Relaxed structures from a DFT study of SiCl4 adsorbed on Si-terminated MnP-type RhSi(011) (axes b < a < c) precovered with 12.6 Si per nm²

They can include metastable forms and reference structures, such as a clean host or a free molecule. Learned potentials proposed many of the starting structures, and made any amorphous part.

A slab (Cl4Rh48Si69), relaxed in rev-vdW-DF2 with the first 48 atoms held:
121
Lattice="13.2151 0 0 -5.5688 11.9845 0 0 0 27.5" pbc="T T F"
Si 12.645 1.027 6
Si 5.431 1.414 6
Si 7.949 4.023 6
Si 0.735 4.41 6
Si 3.253 7.019 6
Si 9.255 7.406 6
Si -1.443 10.016 6
Si 4.559 10.403 6
Rh 10.353 0.718 6.726
Rh 1.421 2.201 6.726
Rh 5.657 3.714 6.726
Rh 9.94 5.197 6.726
Rh 0.961 6.71 6.726
Rh 5.244 8.194 6.726
Rh -3.735 9.707 6.726
Rh 0.548 11.19 6.726
Rh 3.475 0.243 6.992
Rh 7.711 1.756 6.992
Rh -1.221 3.239 6.992
Rh 3.015 4.752 6.992
Rh 7.298 6.235 6.992
Rh -1.681 7.748 6.992
Rh 2.602 9.231 6.992
Rh 6.838 10.744 6.992
Si 3.701 2.543 7.718
Si 9.702 2.93 7.718
Si -0.995 5.539 7.718
Si 5.006 5.926 7.718
Si 7.524 8.535 7.718
Si 0.31 8.922 7.718
Si 2.828 11.531 7.718
Si -4.386 11.918 7.718
Si 0.161 2.173 8.795
Si 6.162 2.559 8.795
Si 8.68 5.169 8.795
Si 1.466 5.556 8.795
Si 3.984 8.165 8.795
Si -3.23 8.552 8.795
Si -0.712 11.161 8.795
Si 5.289 11.548 8.795
Rh 6.848 0.35 9.521
Rh 11.084 1.863 9.521
Rh 2.152 3.346 9.521
Rh 6.388 4.859 9.521
Rh -2.544 6.343 9.521
Rh 1.692 7.856 9.521
Rh 5.975 9.339 9.521
Rh -3.004 10.852 9.521
Rh 4.214 1.4 9.786
Rh 8.453 2.929 9.817
Rh -0.474 4.404 9.804
Rh 3.763 5.915 9.814
Rh 8.058 7.402 9.792
Rh -0.949 8.912 9.788
Rh 3.343 10.39 9.767
Rh 7.59 11.932 9.764
Si 9.101 0.705 10.538
Si 1.941 1.082 10.517
Si 4.448 3.688 10.526
Si 10.451 4.091 10.491
Si -0.291 6.719 10.514
Si 5.807 7.052 10.494
Si 8.249 9.717 10.468
Si 1.072 10.066 10.475
Si 4.746 9.388 11.546
Si 5.618 0.39 11.581
Si 11.617 0.799 11.573
Si 0.942 3.385 11.599
Si 9.442 6.375 11.634
Si 2.235 6.761 11.569
Si -2.487 9.751 11.606
Si 6.937 3.807 11.664
Rh 6.766 10.616 12.241
Rh 2.486 9.083 12.349
Rh 3.319 0.098 12.381
Rh 7.624 1.555 12.406
Rh -1.371 3.055 12.378
Rh 2.917 4.552 12.423
Rh 7.152 6.117 12.442
Rh -1.778 7.546 12.411
Rh 4.484 7.06 12.531
Rh 8.733 8.559 12.533
Rh -0.228 10.054 12.455
Rh 0.682 1.127 12.637
Rh 4.981 2.579 12.615
Rh 9.203 4.067 12.559
Rh 0.269 5.562 12.585
Rh 4.099 11.543 12.639
Si 1.703 11.286 13.249
Si 5.213 4.838 13.333
Si -2.053 5.329 13.34
Si 0.552 7.919 13.302
Si 6.39 8.401 13.26
Si -4.157 10.848 13.288
Si 9.971 1.825 13.369
Si 2.662 2.341 13.352
Si -0.536 2.218 14.419
Si 1.903 5.51 14.386
Si 5.587 10.417 14.394
Si 6.469 1.441 14.549
Si 3.062 7.702 14.454
Si -1.938 11.259 14.646
Si 3.244 10.063 14.738
Si 7.359 11.892 14.838
Si 9.029 4.88 14.866
Si 7.623 6.786 14.866
Si -1.992 7.747 14.877
Si 8.521 2.586 15.021
Si -0.198 4.495 14.959
Si 5.209 6.49 14.99
Si 9.057 8.623 15.002
Si -0.339 9.53 15.007
Si 4.12 1.552 15.074
Si 1.372 11.162 15.792
Si -2.118 5.585 15.905
Si -3.995 10.791 15.882
Cl 1.078 7.489 17.775
Cl 3.382 5.098 17.998
Cl 4.262 8.301 18.311
Si 2.809 6.925 18.698
Cl 2.499 6.816 20.705

A slab (Cl4Rh48Si69), relaxed in rev-vdW-DF2 with the first 48 atoms held:
121
Lattice="13.2151 0 0 -5.5688 11.9845 0 0 0 27.5" pbc="T T F"
Si 12.645 1.027 6
Si 5.431 1.414 6
Si 7.949 4.023 6
Si 0.735 4.41 6
Si 3.253 7.019 6
Si 9.255 7.406 6
Si -1.443 10.016 6
Si 4.559 10.403 6
Rh 10.353 0.718 6.726
Rh 1.421 2.201 6.726
Rh 5.657 3.714 6.726
Rh 9.94 5.197 6.726
Rh 0.961 6.71 6.726
Rh 5.244 8.194 6.726
Rh -3.735 9.707 6.726
Rh 0.548 11.19 6.726
Rh 3.475 0.243 6.992
Rh 7.711 1.756 6.992
Rh -1.221 3.239 6.992
Rh 3.015 4.752 6.992
Rh 7.298 6.235 6.992
Rh -1.681 7.748 6.992
Rh 2.602 9.231 6.992
Rh 6.838 10.744 6.992
Si 3.701 2.543 7.718
Si 9.702 2.93 7.718
Si -0.995 5.539 7.718
Si 5.006 5.926 7.718
Si 7.524 8.535 7.718
Si 0.31 8.922 7.718
Si 2.828 11.531 7.718
Si -4.386 11.918 7.718
Si 0.161 2.173 8.795
Si 6.162 2.559 8.795
Si 8.68 5.169 8.795
Si 1.466 5.556 8.795
Si 3.984 8.165 8.795
Si -3.23 8.552 8.795
Si -0.712 11.161 8.795
Si 5.289 11.548 8.795
Rh 6.848 0.35 9.521
Rh 11.084 1.863 9.521
Rh 2.152 3.346 9.521
Rh 6.388 4.859 9.521
Rh -2.544 6.343 9.521
Rh 1.692 7.856 9.521
Rh 5.975 9.339 9.521
Rh -3.004 10.852 9.521
Rh 4.214 1.4 9.784
Rh 8.452 2.929 9.818
Rh -0.474 4.404 9.803
Rh 3.763 5.916 9.816
Rh 8.056 7.4 9.79
Rh -0.949 8.911 9.787
Rh 3.342 10.389 9.768
Rh 7.59 11.932 9.763
Si 9.101 0.704 10.537
Si 1.941 1.083 10.516
Si 4.446 3.69 10.525
Si 10.451 4.092 10.489
Si -0.29 6.718 10.516
Si 5.806 7.052 10.499
Si 8.249 9.716 10.463
Si 1.071 10.064 10.479
Si 4.744 9.381 11.546
Si 5.618 0.39 11.581
Si 11.616 0.796 11.571
Si 0.94 3.39 11.597
Si 9.441 6.372 11.632
Si 2.236 6.764 11.571
Si -2.486 9.747 11.604
Si 6.937 3.809 11.665
Rh 6.766 10.612 12.232
Rh 3.322 0.102 12.383
Rh 7.622 1.554 12.408
Rh -1.371 3.054 12.37
Rh 2.915 4.554 12.43
Rh 7.154 6.116 12.441
Rh -1.78 7.542 12.409
Rh 2.486 9.085 12.357
Rh 4.484 7.058 12.543
Rh 8.732 8.556 12.526
Rh -0.229 10.051 12.459
Rh 0.68 1.123 12.636
Rh 4.983 2.586 12.608
Rh 9.203 4.064 12.559
Rh 0.27 5.564 12.59
Rh 4.1 11.542 12.637
Si 1.703 11.284 13.249
Si 2.65 2.348 13.34
Si 5.214 4.842 13.338
Si -2.054 5.326 13.34
Si 0.553 7.917 13.301
Si 6.392 8.399 13.259
Si -4.159 10.843 13.28
Si 9.973 1.823 13.369
Si -0.543 2.215 14.415
Si 1.903 5.505 14.399
Si 5.593 10.416 14.388
Si 3.063 7.698 14.469
Si 6.48 1.429 14.552
Si -1.936 11.206 14.63
Si 3.249 10.062 14.735
Si 7.366 11.89 14.836
Si 9.025 4.874 14.866
Si 7.614 6.775 14.866
Si -2.002 7.734 14.877
Si 4.118 1.495 14.987
Si 8.526 2.581 15.028
Si -0.202 4.49 14.955
Si 5.202 6.483 15.009
Si 9.048 8.612 14.995
Si -0.326 9.496 15.021
Si 1.377 11.157 15.791
Si -2.124 5.574 15.904
Si -3.992 10.777 15.879
Cl 4.018 4.174 17.668
Cl 1.285 2.276 17.816
Cl 4.248 0.989 18.635
Si 3.091 2.665 18.683
Cl 2.799 3.231 20.615

A slab (Cl4Rh48Si69), relaxed in rev-vdW-DF2 with the first 48 atoms held:
121
Lattice="13.2151 0 0 -5.5688 11.9845 0 0 0 27.5" pbc="T T F"
Si 12.645 1.027 6
Si 5.431 1.414 6
Si 7.949 4.023 6
Si 0.735 4.41 6
Si 3.253 7.019 6
Si 9.255 7.406 6
Si -1.443 10.016 6
Si 4.559 10.403 6
Rh 10.353 0.718 6.726
Rh 1.421 2.201 6.726
Rh 5.657 3.714 6.726
Rh 9.94 5.197 6.726
Rh 0.961 6.71 6.726
Rh 5.244 8.194 6.726
Rh -3.735 9.707 6.726
Rh 0.548 11.19 6.726
Rh 3.475 0.243 6.992
Rh 7.711 1.756 6.992
Rh -1.221 3.239 6.992
Rh 3.015 4.752 6.992
Rh 7.298 6.235 6.992
Rh -1.681 7.748 6.992
Rh 2.602 9.231 6.992
Rh 6.838 10.744 6.992
Si 3.701 2.543 7.718
Si 9.702 2.93 7.718
Si -0.995 5.539 7.718
Si 5.006 5.926 7.718
Si 7.524 8.535 7.718
Si 0.31 8.922 7.718
Si 2.828 11.531 7.718
Si -4.386 11.918 7.718
Si 0.161 2.173 8.795
Si 6.162 2.559 8.795
Si 8.68 5.169 8.795
Si 1.466 5.556 8.795
Si 3.984 8.165 8.795
Si -3.23 8.552 8.795
Si -0.712 11.161 8.795
Si 5.289 11.548 8.795
Rh 6.848 0.35 9.521
Rh 11.084 1.863 9.521
Rh 2.152 3.346 9.521
Rh 6.388 4.859 9.521
Rh -2.544 6.343 9.521
Rh 1.692 7.856 9.521
Rh 5.975 9.339 9.521
Rh -3.004 10.852 9.521
Rh 4.214 1.4 9.786
Rh 8.453 2.929 9.817
Rh -0.474 4.404 9.804
Rh 3.763 5.916 9.816
Rh 8.057 7.401 9.791
Rh -0.949 8.913 9.787
Rh 3.342 10.389 9.768
Rh 7.59 11.932 9.764
Si 9.101 0.705 10.538
Si 1.941 1.081 10.519
Si 4.448 3.688 10.527
Si 10.452 4.09 10.49
Si -0.291 6.72 10.511
Si 5.807 7.052 10.496
Si 8.25 9.717 10.466
Si 1.072 10.065 10.478
Si 4.744 9.386 11.546
Si 5.618 0.391 11.581
Si 11.617 0.8 11.573
Si 0.942 3.384 11.599
Si 9.441 6.375 11.632
Si 2.236 6.763 11.57
Si -2.486 9.752 11.606
Si 6.936 3.807 11.664
Rh 6.765 10.614 12.235
Rh 3.32 0.099 12.384
Rh 7.623 1.556 12.408
Rh -1.369 3.056 12.382
Rh 2.917 4.551 12.424
Rh 7.153 6.117 12.44
Rh -1.778 7.547 12.408
Rh 2.486 9.084 12.357
Rh 4.484 7.06 12.538
Rh 8.732 8.559 12.532
Rh -0.228 10.054 12.458
Rh 0.681 1.125 12.639
Rh 4.981 2.581 12.617
Rh 9.202 4.066 12.556
Rh 0.268 5.562 12.58
Rh 4.099 11.543 12.638
Si 1.703 11.287 13.25
Si 5.213 4.842 13.338
Si -2.057 5.331 13.334
Si 0.551 7.919 13.301
Si 6.391 8.401 13.259
Si -4.157 10.847 13.287
Si 9.972 1.825 13.369
Si 2.66 2.342 13.354
Si -0.537 2.214 14.423
Si 1.897 5.511 14.38
Si 5.589 10.421 14.389
Si 6.468 1.441 14.549
Si 3.063 7.699 14.467
Si -1.933 11.245 14.643
Si 3.246 10.062 14.737
Si 7.363 11.891 14.843
Si -0.205 4.493 14.945
Si 9.028 4.878 14.862
Si 7.622 6.784 14.861
Si -1.996 7.744 14.875
Si 8.521 2.584 15.023
Si 5.209 6.493 14.999
Si 9.055 8.621 15.001
Si -0.333 9.516 15.015
Si 4.117 1.538 15.065
Si 1.374 11.164 15.791
Si -2.12 5.582 15.898
Si -3.991 10.787 15.882
Cl 3.513 4.579 17.722
Cl 1.207 6.991 17.866
Cl 0.396 3.836 18.579
Si 1.859 5.249 18.706
Cl 2.316 5.581 20.66

A slab (Cl4Rh48Si69), relaxed in rev-vdW-DF2 with the first 48 atoms held:
121
Lattice="13.2151 0 0 -5.5688 11.9845 0 0 0 27.5" pbc="T T F"
Si 12.645 1.027 6
Si 5.431 1.414 6
Si 7.949 4.023 6
Si 0.735 4.41 6
Si 3.253 7.019 6
Si 9.255 7.406 6
Si -1.443 10.016 6
Si 4.559 10.403 6
Rh 10.353 0.718 6.726
Rh 1.421 2.201 6.726
Rh 5.657 3.714 6.726
Rh 9.94 5.197 6.726
Rh 0.961 6.71 6.726
Rh 5.244 8.194 6.726
Rh -3.735 9.707 6.726
Rh 0.548 11.19 6.726
Rh 3.475 0.243 6.992
Rh 7.711 1.756 6.992
Rh -1.221 3.239 6.992
Rh 3.015 4.752 6.992
Rh 7.298 6.235 6.992
Rh -1.681 7.748 6.992
Rh 2.602 9.231 6.992
Rh 6.838 10.744 6.992
Si 3.701 2.543 7.718
Si 9.702 2.93 7.718
Si -0.995 5.539 7.718
Si 5.006 5.926 7.718
Si 7.524 8.535 7.718
Si 0.31 8.922 7.718
Si 2.828 11.531 7.718
Si -4.386 11.918 7.718
Si 0.161 2.173 8.795
Si 6.162 2.559 8.795
Si 8.68 5.169 8.795
Si 1.466 5.556 8.795
Si 3.984 8.165 8.795
Si -3.23 8.552 8.795
Si -0.712 11.161 8.795
Si 5.289 11.548 8.795
Rh 6.848 0.35 9.521
Rh 11.084 1.863 9.521
Rh 2.152 3.346 9.521
Rh 6.388 4.859 9.521
Rh -2.544 6.343 9.521
Rh 1.692 7.856 9.521
Rh 5.975 9.339 9.521
Rh -3.004 10.852 9.521
Rh 4.213 1.4 9.785
Rh 8.453 2.93 9.815
Rh -0.474 4.404 9.803
Rh 3.762 5.916 9.815
Rh 8.056 7.4 9.79
Rh -0.949 8.911 9.787
Rh 3.342 10.389 9.767
Rh 7.59 11.932 9.759
Si 9.101 0.706 10.535
Si 1.939 1.082 10.518
Si 4.447 3.689 10.528
Si 10.451 4.091 10.49
Si -0.29 6.717 10.517
Si 5.805 7.051 10.502
Si 8.251 9.715 10.461
Si 1.071 10.065 10.477
Si 4.742 9.378 11.546
Si 5.615 0.391 11.58
Si 11.617 0.798 11.571
Si 0.942 3.386 11.6
Si 9.44 6.373 11.632
Si 2.236 6.763 11.572
Si -2.488 9.749 11.605
Si 6.936 3.809 11.664
Rh 6.765 10.609 12.219
Rh 3.318 0.099 12.381
Rh 7.623 1.557 12.403
Rh -1.37 3.056 12.374
Rh 2.915 4.55 12.426
Rh 7.153 6.116 12.444
Rh -1.779 7.544 12.408
Rh 2.484 9.086 12.354
Rh 4.482 7.058 12.546
Rh 8.732 8.557 12.527
Rh -0.232 10.052 12.454
Rh 0.679 1.124 12.64
Rh 4.981 2.583 12.617
Rh 9.202 4.064 12.558
Rh 0.272 5.565 12.593
Rh 4.099 11.543 12.632
Si 1.699 11.289 13.24
Si 2.658 2.341 13.349
Si 5.212 4.843 13.341
Si -2.057 5.328 13.337
Si 0.552 7.919 13.302
Si 6.391 8.399 13.262
Si -4.162 10.845 13.282
Si 9.972 1.823 13.369
Si -0.552 2.21 14.421
Si 1.908 5.497 14.402
Si 5.59 10.419 14.374
Si 6.467 1.438 14.544
Si 3.062 7.699 14.471
Si -1.939 11.239 14.639
Si 3.242 10.064 14.722
Si 7.359 11.888 14.838
Si 9.018 4.879 14.862
Si 7.602 6.778 14.871
Si -2.003 7.74 14.875
Si 8.518 2.582 15.021
Si -0.208 4.488 14.951
Si 5.186 6.469 15.031
Si 9.045 8.613 14.997
Si -0.338 9.512 15.014
Si 4.114 1.534 15.058
Si 1.37 11.167 15.776
Si -2.129 5.579 15.898
Si -3.998 10.78 15.877
Cl 4.802 11.974 17.848
Cl 6.369 9.037 17.857
Cl 3.132 9.174 18.574
Si 4.911 10.149 18.753
Cl 5.359 10.4 20.72

A slab (Cl4Rh48Si69), relaxed in rev-vdW-DF2 with the first 48 atoms held:
121
Lattice="13.2151 0 0 -5.5688 11.9845 0 0 0 27.5" pbc="T T F"
Si 12.645 1.027 6
Si 5.431 1.414 6
Si 7.949 4.023 6
Si 0.735 4.41 6
Si 3.253 7.019 6
Si 9.255 7.406 6
Si -1.443 10.016 6
Si 4.559 10.403 6
Rh 10.353 0.718 6.726
Rh 1.421 2.201 6.726
Rh 5.657 3.714 6.726
Rh 9.94 5.197 6.726
Rh 0.961 6.71 6.726
Rh 5.244 8.194 6.726
Rh -3.735 9.707 6.726
Rh 0.548 11.19 6.726
Rh 3.475 0.243 6.992
Rh 7.711 1.756 6.992
Rh -1.221 3.239 6.992
Rh 3.015 4.752 6.992
Rh 7.298 6.235 6.992
Rh -1.681 7.748 6.992
Rh 2.602 9.231 6.992
Rh 6.838 10.744 6.992
Si 3.701 2.543 7.718
Si 9.702 2.93 7.718
Si -0.995 5.539 7.718
Si 5.006 5.926 7.718
Si 7.524 8.535 7.718
Si 0.31 8.922 7.718
Si 2.828 11.531 7.718
Si -4.386 11.918 7.718
Si 0.161 2.173 8.795
Si 6.162 2.559 8.795
Si 8.68 5.169 8.795
Si 1.466 5.556 8.795
Si 3.984 8.165 8.795
Si -3.23 8.552 8.795
Si -0.712 11.161 8.795
Si 5.289 11.548 8.795
Rh 6.848 0.35 9.521
Rh 11.084 1.863 9.521
Rh 2.152 3.346 9.521
Rh 6.388 4.859 9.521
Rh -2.544 6.343 9.521
Rh 1.692 7.856 9.521
Rh 5.975 9.339 9.521
Rh -3.004 10.852 9.521
Rh 4.214 1.4 9.786
Rh 8.453 2.929 9.817
Rh -0.474 4.404 9.804
Rh 3.763 5.916 9.816
Rh 8.057 7.401 9.791
Rh -0.949 8.913 9.787
Rh 3.342 10.389 9.768
Rh 7.59 11.932 9.764
Si 9.101 0.705 10.538
Si 1.941 1.081 10.518
Si 4.448 3.688 10.527
Si 10.452 4.09 10.49
Si -0.291 6.72 10.511
Si 5.807 7.052 10.496
Si 8.25 9.717 10.466
Si 1.072 10.065 10.478
Si 4.744 9.386 11.546
Si 5.618 0.391 11.581
Si 11.617 0.8 11.573
Si 0.942 3.384 11.599
Si 9.441 6.375 11.631
Si 2.236 6.763 11.57
Si -2.486 9.752 11.606
Si 6.936 3.807 11.664
Rh 6.765 10.614 12.235
Rh 3.32 0.1 12.384
Rh 7.623 1.556 12.408
Rh -1.369 3.056 12.381
Rh 2.917 4.551 12.424
Rh 7.153 6.117 12.44
Rh -1.778 7.547 12.408
Rh 2.486 9.084 12.357
Rh 4.484 7.06 12.538
Rh 8.733 8.559 12.532
Rh -0.228 10.054 12.458
Rh 0.681 1.125 12.639
Rh 4.981 2.581 12.617
Rh 9.202 4.066 12.556
Rh 0.268 5.562 12.579
Rh 4.099 11.543 12.638
Si 1.703 11.287 13.25
Si 5.213 4.841 13.338
Si -2.057 5.331 13.334
Si 0.551 7.919 13.301
Si 6.391 8.401 13.259
Si -4.157 10.847 13.287
Si 9.972 1.825 13.369
Si 2.66 2.342 13.353
Si -0.537 2.214 14.423
Si 1.897 5.51 14.381
Si 5.589 10.42 14.389
Si 6.468 1.441 14.549
Si 3.063 7.699 14.467
Si -1.933 11.244 14.643
Si 3.245 10.062 14.737
Si 7.363 11.891 14.842
Si -0.206 4.492 14.943
Si 9.027 4.878 14.862
Si 7.622 6.783 14.862
Si -1.996 7.743 14.875
Si 8.521 2.584 15.023
Si 5.209 6.493 14.999
Si 9.055 8.621 15.001
Si -0.333 9.516 15.016
Si 4.117 1.537 15.065
Si 1.374 11.164 15.791
Si -2.12 5.582 15.898
Si -3.991 10.787 15.882
Cl 3.532 4.566 17.721
Cl 1.204 6.957 17.879
Cl 0.415 3.785 18.543
Si 1.864 5.209 18.701
Cl 2.301 5.518 20.663
